Simulation summary

At the DFT (r2SCAN) level, Pt_Fe in FeCo2Ga (Fm-3m) (substitution level 1/8) shows a DOS near EF (about ±0.4 eV) of 0.472 states/eV per atom, a near-EF spin polarization of -23.24 %, a total magnetization of the cell of 39.04 μB and a largest local spin magnetic moment μ_spin of 2.908 μB.

According to DFT (r2SCAN), the (100) surface of SrAg4Ge2 (Cmmm) (4.4 Å film) has a surface energy σ of 0.93 J m-2.

At the r2SCAN+rVV10 level, a 2D sheet of FeNb2S6 (C2/m) (1-layer slab) shows a cleaving energy of 0.35 J m-2.

According to DFT (PBEsol), a Ba5Mg(100) slab (C2/m) (film thickness 13.6 Å) has a work function Φ of 2.46 eV.

At the DFT (PBEsol) level, HgGa4Sb4Te (R3m) shows a lowest zone-center optical phonon frequency (negative if imaginary) of 20.94 1/cm.

At the DFT (PBEsol) level, Na substituting for Nb in fergusonite LuNbO4 (C2/c) (1 in 4) shows a substitutional energy of 12.13 eV.

At the hybrid DFT (HSE06) level, a thin film exposing the (100) face of Zr3Ga3Al (film thickness ~10 Å, plane indexed on the ordered lattice, Cd replacing the outermost Al atoms) shows a work function Φ of 3.88 eV.

At the DFT (PBEsol) level, Hg4Mg6S2TeSe7 (Pm) shows a cell volume per atom of 27.1 Å^3/atom.

According to DFT (r2SCAN), LaIrGe (P63/mmc) has a cell volume per atom of 22.5 Å^3/atom.

According to vdW-DF3-opt1, Li_i[0] in MgSn2HgTe4 (P2/m) (supercell of 32 atoms) has a DOS near EF (about ±0.4 eV) of 0.303 states/eV per atom.

According to HISS+SOC, a RbZnP(11-20) slab (P-6m2) (film thickness 6.1 Å) (remark: doubtful: it includes the strain energy of another functional's geometry) has a surface energy σ of 0.49 J m-2.

At the DFT (r2SCAN) level, Hf2PbC MAX phase shows a DOS near EF (about ±0.2 eV) of 0.353 states/eV per atom.